DFT results

Compound, Symmetry, Theory, Volume [Å³ per atom]
K2NaYBi2, Ibam, r2SCAN+rVV10, 38.3